Simulation summary

r2SCAN run on MgKAsO4 (space group R-3) finished: ρ = 3.22 g/cm³, formation energy ΔE_cp relative to the most competing phases = -50 meV per atom, crystal binding energy relative to isolated atoms = 4.55 eV/atom